When the reaction ZrCp(NMe2)3 → C11H22N3Zr* + H* (by C-H scission; ZrCp(NMe2)3 = (cyclopentadienyl)tris(dimethylamido)zirconium) at a full inhibitor layer of aniline (bound by aniline → C6H6N* + ½ H2; 2.0 per nm²) on clean (110) surface of tungsten (simulation cell cross-section 1.48 nm²) is calculated with r²SCAN+rVV10 (remark: not checked against measurements), the transition-state energy (relative to the separated reactants) is -0.54 eV, the shift of the transition-state energy by the inhibitor (inhibited less uninhibited surface, each at its best site) is 2.98 eV and the reaction energy (from the separated reactants to the adsorbed products) is -1.28 eV.